Relaxed structures from a DFT study of interstitial Pt at the 90° Shockley partial in Si (Fd-3m)

They can include metastable forms and reference structures, such as a clean host or a free molecule. Learned potentials proposed many of the starting structures, and made any amorphous part.

The defect in the dipole's cell (PtSi576), relaxed in r2SCAN:
577
Lattice="18.8602 -18.9094 0.0129 21.0645 18.9094 -0.0214 0 0 15.3992" pbc="T T T"
Si 19.644 -16.154 0.016
Si 21.832 -15.354 0.016
Si 15.078 -12.994 0.012
Si 21.738 -12.998 0.011
Si 17.298 -12.203 0.015
Si 23.921 -12.171 0.009
Si 10.549 -9.867 0.013
Si 17.262 -9.839 0.01
Si 23.891 -9.833 0.005
Si 19.486 -9.058 0.009
Si 19.511 -6.698 0.01
Si 28.318 -5.969 0.019
Si 8.259 -5.886 0.006
Si 15.068 -5.898 0.003
Si 21.737 -5.913 0.007
Si 21.835 -3.554 0.012
Si 28.339 -3.632 0.025
Si 15.165 -3.532 0.002
Si 3.682 -2.76 0.016
Si 17.438 -2.759 0.003
Si 24.066 -2.772 0.001
Si 17.734 -0.409 0.011
Si 1.091 0.394 0.028
Si 19.971 0.395 -0.004
Si 20.257 2.744 0.005
Si 34.026 2.712 0.011
Si 7.342 2.788 -0.002
Si 13.744 2.893 0.013
Si 29.335 3.417 0.033
Si 22.507 3.54 0.007
Si 15.953 3.604 0.004
Si 36.235 3.55 0.003
Si 29.361 5.819 0.017
Si 16.015 5.939 0.005
Si 22.617 5.899 0.003
Si 31.611 6.641 -0.004
Si 18.226 6.709 0
Si 24.862 6.675 0.006
Si 24.893 9.042 0
Si 18.248 9.055 -0.001
Si 13.848 9.829 0.02
Si 20.456 9.846 -0.006
Si 27.128 9.826 0.01
Si 13.825 12.163 0.05
Si 20.423 12.202 -0.009
Si 27.103 12.201 -0.003
Si 22.632 12.992 -0.009
Si 22.539 15.351 -0.012
Si 18.114 16.131 -0.014
Si 30.541 -2.83 0.06
Si 3.355 -0.4 0.078
Si 7.632 0.426 0.068
Si 13.347 0.611 0.26
Si 31.204 -0.494 0.721
Si 11.135 0.615 1.252
Si 33.405 -0.611 1.663
Si 11.718 -3.427 1.803
Si 10.579 2.866 1.757
Si 16.335 -16.145 1.941
Si 18.533 -15.346 1.942
Si 18.428 -12.99 1.937
Si 25.026 -12.963 1.92
Si 13.899 -12.256 1.935
Si 20.634 -12.201 1.935
Si 13.893 -9.864 1.927
Si 20.597 -9.845 1.931
Si 27.187 -9.822 1.904
Si 16.131 -9.066 1.937
Si 29.406 -9.097 1.922
Si 9.431 -9.043 1.939
Si 22.804 -9.048 1.932
Si 29.398 -6.778 1.928
Si 16.162 -6.69 1.939
Si 22.828 -6.698 1.931
Si 9.435 -6.639 1.927
Si 18.407 -5.913 1.937
Si 25.043 -5.918 1.923
Si 11.686 -5.826 1.866
Si 25.129 -3.566 1.927
Si 4.836 -3.537 1.945
Si 18.507 -3.549 1.941
Si 33.745 -2.906 1.914
Si 20.755 -2.759 1.934
Si 14.055 -2.703 1.906
Si 21.007 -0.405 1.933
Si 27.602 -0.436 1.907
Si 23.261 0.389 1.905
Si 37.741 0.407 1.925
Si 23.611 2.736 1.923
Si 4.079 2.757 1.931
Si 16.965 2.752 1.933
Si 32.736 3.385 1.927
Si 19.191 3.544 1.932
Si 25.909 3.491 1.921
Si 6.23 3.605 1.902
Si 12.712 3.73 1.917
Si 32.723 5.8 1.918
Si 19.297 5.899 1.926
Si 25.986 5.867 1.923
Si 12.735 6.037 1.925
Si 14.95 6.739 1.93
Si 21.521 6.695 1.926
Si 8.344 6.765 1.859
Si 28.267 9.026 1.933
Si 14.953 9.067 1.937
Si 21.555 9.054 1.922
Si 17.153 9.846 1.923
Si 23.78 9.843 1.922
Si 17.118 12.189 1.92
Si 23.756 12.208 1.919
Si 19.312 12.984 1.918
Si 25.979 13.006 1.922
Si 19.217 15.334 1.91
Si 21.402 16.14 1.913
Si 21.103 18.5 1.931
Si 31.576 -5.962 1.989
Si 31.537 -3.615 2.034
Si 27.345 -2.795 1.955
Si 7.059 -2.708 1.953
Si 14.527 -0.375 2.006
Si 4.485 0.411 1.998
Si 16.744 0.399 1.959
Si 30.383 2.658 2.032
Si 28.25 6.626 1.955
Si 6.797 -0.342 2.104
Si 29.796 0.363 2.358
Si 11.234 -0.344 3.459
Si 34.275 0.342 3.685
Si 9.47 3.682 3.692
Si 26.089 -9.072 3.836
Si 12.775 -9.034 3.844
Si 26.09 -6.745 3.847
Si 12.79 -6.634 3.822
Si 28.305 -6.041 3.849
Si 24.066 -2.765 3.848
Si 10.658 -2.65 3.75
Si 24.283 -0.41 3.838
Si 36.584 -0.418 3.783
Si 1.118 0.404 3.85
Si 26.505 0.362 3.796
Si 33.993 2.706 3.824
Si 13.685 2.781 3.824
Si 22.518 3.54 3.848
Si 36.217 3.532 3.833
Si 22.626 5.903 3.847
Si 9.452 6.006 3.76
Si 18.208 6.686 3.849
Si 24.873 6.683 3.844
Si 11.644 6.771 3.847
Si 18.238 9.036 3.844
Si 24.909 9.058 3.843
Si 20.446 9.835 3.847
Si 27.149 9.858 3.85
Si 20.416 12.19 3.843
Si 27.146 12.25 3.842
Si 22.622 12.981 3.842
Si 22.524 15.338 3.837
Si 18.107 16.142 3.828
Si 19.654 -16.148 3.867
Si 21.839 -15.344 3.868
Si 15.068 -13.012 3.855
Si 21.738 -12.994 3.86
Si 17.291 -12.216 3.859
Si 23.929 -12.197 3.855
Si 10.547 -9.873 3.86
Si 17.262 -9.851 3.856
Si 23.891 -9.854 3.853
Si 19.487 -9.064 3.856
Si 19.517 -6.704 3.855
Si 15.051 -5.873 3.862
Si 21.741 -5.91 3.855
Si 8.322 -5.806 3.86
Si 28.323 -3.733 3.859
Si 21.84 -3.555 3.853
Si 34.814 -3.618 3.868
Si 15.122 -3.496 3.868
Si 8.311 -3.391 3.851
Si 3.659 -2.769 3.861
Si 17.413 -2.746 3.867
Si 3.346 -0.408 3.871
Si 17.705 -0.396 3.927
Si 13.43 0.424 3.899
Si 19.968 0.396 3.886
Si 20.266 2.746 3.856
Si 26.982 2.694 3.88
Si 7.298 2.89 3.853
Si 15.902 3.55 3.853
Si 29.353 5.827 3.915
Si 15.994 5.901 3.851
Si 31.608 6.633 3.851
Si 11.638 9.09 3.853
Si 13.85 9.831 3.86
Si 13.828 12.16 3.877
Si 16.017 12.952 3.852
Si 30.45 -2.849 4.003
Si 29.318 3.432 3.977
Si 7.708 0.6 4.12
Si 29.888 -0.608 4.554
Si 9.91 0.606 5.121
Si 27.679 -0.618 5.546
Si 10.447 2.849 5.625
Si 11.707 -3.437 5.736
Si 33.422 -0.433 5.708
Si 37.705 0.393 5.706
Si 8.359 6.746 5.71
Si 21.11 18.507 5.742
Si 16.305 -16.157 5.783
Si 18.513 -15.359 5.789
Si 18.416 -13 5.787
Si 25.026 -12.947 5.793
Si 13.943 -12.208 5.78
Si 20.624 -12.211 5.786
Si 20.587 -9.855 5.783
Si 13.915 -9.833 5.767
Si 27.195 -9.83 5.756
Si 16.15 -9.05 5.779
Si 22.795 -9.064 5.777
Si 29.4 -9.067 5.788
Si 9.428 -9.049 5.786
Si 16.178 -6.683 5.776
Si 22.813 -6.718 5.78
Si 29.396 -6.745 5.794
Si 9.433 -6.648 5.782
Si 31.599 -5.999 5.823
Si 18.422 -5.909 5.779
Si 25.024 -5.948 5.773
Si 11.679 -5.834 5.76
Si 4.821 -3.555 5.776
Si 18.526 -3.55 5.779
Si 25.082 -3.613 5.777
Si 27.291 -2.903 5.767
Si 20.776 -2.755 5.78
Si 33.704 -2.797 5.771
Si 7.029 -2.712 5.767
Si 14.013 -2.697 5.816
Si 21.053 -0.405 5.794
Si 4.328 0.406 5.82
Si 23.29 0.401 5.781
Si 16.952 2.747 5.782
Si 4.085 2.77 5.78
Si 23.595 2.75 5.782
Si 19.187 3.538 5.778
Si 25.869 3.526 5.781
Si 32.862 3.507 5.782
Si 6.24 3.628 5.797
Si 12.659 3.583 5.751
Si 12.703 5.928 5.758
Si 19.294 5.897 5.775
Si 25.97 5.892 5.779
Si 32.786 5.88 5.771
Si 14.915 6.695 5.772
Si 21.522 6.686 5.773
Si 28.224 6.67 5.806
Si 14.936 9.034 5.777
Si 21.555 9.046 5.77
Si 28.256 9.053 5.784
Si 17.144 9.813 5.769
Si 23.78 9.831 5.77
Si 17.121 12.154 5.762
Si 23.751 12.196 5.765
Si 19.306 12.984 5.763
Si 25.972 12.991 5.765
Si 19.218 15.342 5.755
Si 21.406 16.143 5.76
Si 31.575 -3.675 5.864
Si 6.533 -0.377 5.881
Si 14.259 -0.336 5.947
Si 16.579 0.406 5.85
Si 30.637 2.683 5.88
Si 31.24 0.375 6.167
Si 9.817 -0.375 7.306
Si 26.752 0.332 7.548
Si 10.408 -2.683 7.593
Si 24.436 -0.413 7.648
Si 34.516 0.364 7.604
Si 9.466 3.674 7.584
Si 9.443 5.996 7.637
Si 19.647 -16.152 7.714
Si 21.834 -15.35 7.715
Si 15.074 -12.999 7.71
Si 21.742 -12.993 7.71
Si 17.295 -12.204 7.713
Si 23.926 -12.164 7.708
Si 10.549 -9.865 7.712
Si 17.263 -9.839 7.709
Si 23.899 -9.822 7.705
Si 12.785 -9.054 7.694
Si 19.488 -9.055 7.708
Si 26.107 -9.041 7.681
Si 12.812 -6.669 7.671
Si 19.517 -6.694 7.709
Si 26.126 -6.701 7.697
Si 8.259 -5.885 7.706
Si 15.067 -5.898 7.702
Si 21.745 -5.905 7.706
Si 28.339 -5.936 7.717
Si 28.384 -3.592 7.723
Si 34.816 -3.636 7.669
Si 8.185 -3.512 7.695
Si 15.164 -3.532 7.701
Si 21.847 -3.546 7.708
Si 3.681 -2.761 7.715
Si 17.436 -2.758 7.703
Si 24.082 -2.757 7.7
Si 17.736 -0.408 7.715
Si 36.729 -0.414 7.662
Si 1.093 0.395 7.725
Si 19.977 0.395 7.702
Si 20.258 2.745 7.706
Si 27.02 2.692 7.667
Si 34.021 2.702 7.708
Si 7.343 2.788 7.698
Si 13.743 2.893 7.713
Si 29.329 3.438 7.731
Si 22.509 3.539 7.708
Si 36.23 3.546 7.7
Si 15.952 3.606 7.702
Si 29.36 5.834 7.713
Si 16.014 5.941 7.7
Si 22.617 5.899 7.704
Si 31.61 6.643 7.694
Si 11.646 6.74 7.678
Si 18.225 6.709 7.699
Si 24.861 6.675 7.707
Si 24.892 9.043 7.701
Si 11.642 9.062 7.685
Si 18.247 9.055 7.698
Si 13.853 9.811 7.705
Si 20.455 9.847 7.694
Si 27.126 9.831 7.71
Si 13.834 12.138 7.724
Si 20.422 12.202 7.689
Si 27.102 12.205 7.697
Si 16.023 12.937 7.678
Si 22.631 12.992 7.69
Si 22.538 15.35 7.687
Si 18.111 16.131 7.679
Si 30.598 -2.858 7.827
Si 3.356 -0.401 7.776
Si 7.634 0.425 7.769
Si 13.346 0.612 7.962
Si 31.138 -0.613 8.339
Si 11.134 0.615 8.953
Si 33.336 -0.613 9.366
Si 11.718 -3.425 9.502
Si 10.579 2.866 9.457
Si 16.333 -16.147 9.635
Si 18.533 -15.346 9.639
Si 18.428 -12.99 9.634
Si 25.026 -12.963 9.619
Si 13.9 -12.256 9.633
Si 20.634 -12.2 9.633
Si 13.893 -9.863 9.625
Si 20.599 -9.844 9.63
Si 27.186 -9.825 9.602
Si 16.132 -9.064 9.635
Si 29.401 -9.097 9.622
Si 9.431 -9.04 9.638
Si 22.807 -9.045 9.631
Si 29.395 -6.777 9.63
Si 16.164 -6.688 9.637
Si 22.833 -6.695 9.63
Si 9.435 -6.637 9.626
Si 18.41 -5.91 9.634
Si 25.049 -5.913 9.623
Si 11.686 -5.824 9.565
Si 25.137 -3.561 9.625
Si 4.834 -3.537 9.645
Si 18.511 -3.546 9.637
Si 33.756 -2.905 9.612
Si 20.761 -2.755 9.628
Si 14.055 -2.702 9.605
Si 21.046 -0.404 9.622
Si 27.6 -0.437 9.581
Si 23.323 0.383 9.584
Si 37.726 0.402 9.605
Si 23.621 2.735 9.622
Si 4.079 2.757 9.63
Si 16.964 2.756 9.633
Si 32.738 3.386 9.622
Si 19.191 3.545 9.632
Si 25.915 3.487 9.619
Si 6.229 3.604 9.601
Si 12.712 3.729 9.618
Si 32.724 5.801 9.615
Si 19.296 5.9 9.626
Si 25.989 5.865 9.621
Si 12.735 6.036 9.625
Si 14.951 6.735 9.627
Si 21.52 6.695 9.626
Si 8.343 6.763 9.558
Si 28.265 9.034 9.631
Si 14.955 9.061 9.632
Si 21.554 9.055 9.623
Si 17.153 9.846 9.622
Si 23.78 9.843 9.623
Si 17.118 12.189 9.618
Si 23.755 12.208 9.619
Si 19.31 12.985 9.615
Si 25.978 13.006 9.623
Si 19.214 15.336 9.607
Si 21.399 16.14 9.61
Si 21.094 18.499 9.619
Si 31.602 -6.055 9.684
Si 31.6 -3.744 9.72
Si 27.356 -2.791 9.65
Si 7.058 -2.709 9.652
Si 14.527 -0.374 9.707
Si 4.485 0.411 9.697
Si 16.743 0.401 9.66
Si 30.384 2.658 9.71
Si 28.249 6.637 9.651
Si 6.797 -0.342 9.803
Si 29.781 0.358 9.957
Si 11.233 -0.344 11.159
Si 34.288 0.341 11.365
Si 9.469 3.681 11.392
Si 26.093 -9.068 11.534
Si 12.779 -9.029 11.542
Si 26.099 -6.738 11.547
Si 12.792 -6.631 11.52
Si 21.839 -3.552 11.547
Si 24.065 -2.765 11.543
Si 10.658 -2.651 11.45
Si 24.32 -0.409 11.543
Si 36.591 -0.417 11.475
Si 1.112 0.403 11.541
Si 26.554 0.377 11.492
Si 33.999 2.708 11.518
Si 13.685 2.782 11.524
Si 22.521 3.537 11.545
Si 36.221 3.533 11.529
Si 22.628 5.901 11.546
Si 9.451 6.005 11.46
Si 31.615 6.641 11.549
Si 18.208 6.686 11.549
Si 24.875 6.68 11.543
Si 11.643 6.771 11.546
Si 18.237 9.037 11.544
Si 24.91 9.057 11.542
Si 20.445 9.836 11.547
Si 20.414 12.192 11.542
Si 27.146 12.25 11.543
Si 22.621 12.982 11.542
Si 22.521 15.338 11.535
Si 18.111 16.143 11.53
Si 19.652 -16.148 11.565
Si 21.837 -15.344 11.566
Si 15.071 -13.009 11.553
Si 21.737 -12.994 11.558
Si 17.293 -12.215 11.556
Si 23.93 -12.196 11.553
Si 10.55 -9.867 11.558
Si 23.892 -9.852 11.552
Si 17.263 -9.85 11.554
Si 19.487 -9.064 11.554
Si 19.517 -6.703 11.552
Si 28.312 -6.009 11.551
Si 15.053 -5.87 11.56
Si 21.74 -5.909 11.552
Si 8.322 -5.806 11.56
Si 28.346 -3.691 11.565
Si 34.818 -3.613 11.57
Si 15.124 -3.494 11.567
Si 8.31 -3.391 11.55
Si 30.537 -2.917 11.645
Si 3.657 -2.769 11.56
Si 17.417 -2.744 11.564
Si 3.341 -0.409 11.566
Si 17.717 -0.395 11.62
Si 13.429 0.424 11.598
Si 19.987 0.394 11.574
Si 20.27 2.745 11.554
Si 26.997 2.709 11.582
Si 7.297 2.889 11.553
Si 15.901 3.553 11.554
Si 29.358 5.839 11.603
Si 15.992 5.905 11.554
Si 11.638 9.089 11.551
Si 13.859 9.806 11.566
Si 27.15 9.858 11.551
Si 13.845 12.126 11.589
Si 16.02 12.953 11.553
Si 29.326 3.449 11.652
Si 7.707 0.6 11.82
Si 30.29 -0.631 12.041
Si 9.909 0.606 12.821
Si 10.446 2.85 13.325
Si 11.708 -3.437 13.435
Si 27.47 -0.663 13.352
Si 33.517 -0.42 13.422
Si 37.713 0.394 13.401
Si 8.358 6.745 13.409
Si 21.115 18.508 13.439
Si 16.304 -16.158 13.483
Si 18.511 -15.362 13.489
Si 18.412 -13.004 13.486
Si 25.024 -12.948 13.492
Si 13.958 -12.19 13.479
Si 20.62 -12.218 13.485
Si 20.578 -9.866 13.482
Si 13.923 -9.82 13.466
Si 27.194 -9.832 13.454
Si 22.783 -9.081 13.476
Si 29.399 -9.065 13.484
Si 9.43 -9.05 13.485
Si 16.156 -9.043 13.478
Si 16.181 -6.678 13.475
Si 22.791 -6.742 13.478
Si 29.395 -6.742 13.493
Si 9.433 -6.648 13.482
Si 24.995 -5.988 13.471
Si 31.609 -6.021 13.525
Si 18.424 -5.906 13.478
Si 11.68 -5.834 13.459
Si 25.03 -3.666 13.468
Si 4.82 -3.555 13.476
Si 18.528 -3.548 13.477
Si 27.223 -2.956 13.47
Si 20.777 -2.755 13.478
Si 33.707 -2.796 13.478
Si 7.028 -2.712 13.467
Si 14.015 -2.697 13.515
Si 21.057 -0.405 13.489
Si 4.323 0.405 13.518
Si 16.584 0.406 13.544
Si 23.295 0.399 13.478
Si 16.952 2.748 13.481
Si 23.597 2.748 13.481
Si 4.082 2.769 13.479
Si 30.667 2.765 13.545
Si 19.188 3.537 13.475
Si 25.871 3.524 13.483
Si 32.895 3.548 13.476
Si 6.238 3.627 13.497
Si 12.659 3.583 13.451
Si 12.703 5.929 13.458
Si 19.294 5.896 13.473
Si 25.972 5.89 13.479
Si 32.806 5.91 13.47
Si 14.915 6.696 13.48
Si 21.523 6.685 13.472
Si 28.229 6.662 13.506
Si 14.936 9.036 13.493
Si 21.555 9.046 13.469
Si 28.258 9.047 13.483
Si 17.144 9.814 13.47
Si 23.781 9.831 13.469
Si 17.121 12.155 13.464
Si 23.751 12.196 13.464
Si 19.306 12.985 13.465
Si 25.972 12.991 13.466
Si 19.219 15.342 13.459
Si 21.407 16.144 13.461
Si 31.589 -3.705 13.559
Si 6.53 -0.377 13.58
Si 14.262 -0.336 13.644
Si 31.42 0.545 13.792
Pt 29.586 -0.835 14.309
Si 9.815 -0.375 15.006
Si 10.408 -2.684 15.293
Si 26.64 0.337 15.326
Si 34.583 0.386 15.316
Si 9.466 3.675 15.284
Si 9.443 5.998 15.337
Si 12.785 -9.054 15.394
Si 26.097 -9.056 15.381
Si 12.813 -6.669 15.371
Si 26.106 -6.723 15.395
Si 34.816 -3.635 15.374
Si 8.185 -3.513 15.394
Si 24.36 -0.421 15.391
Si 36.774 -0.411 15.375
Si 27.01 2.685 15.373
Si 11.646 6.742 15.377
Si 11.642 9.065 15.383
Si 16.022 12.939 15.38
